First-principles data

| formula | system | functional | remark | result |
|---|---|---|---|---|
| parallel bilayer of H-MoTe2 midway between AbA BcB and AbA CaC stacking | at -4% biaxial strain, sites lettered from the bottom, anions in capitals | LDA | not checked against measurements | energy difference ΔE with respect to the AbA BcB stacking order 20.03 meV per unit cell; interlayer distance between facing atomic planes 3.608 Å |
| a parallel bilayer of MoS2 with its upper layer shifted 1/6 of the cell's long diagonal from AbA AbA stacking | at -4% biaxial strain, sites lettered from the bottom, anions in capitals, AbA BcB is at 1/3 | r2SCAN+rVV10 | not checked against measurements | energy difference ΔE with respect to the AbA BcB stacking order 36.53 meV per unit cell; interlayer distance between facing atomic planes 3.478 Å; out-of-plane potential difference (top minus bottom, in vacuum) -6.9 mV |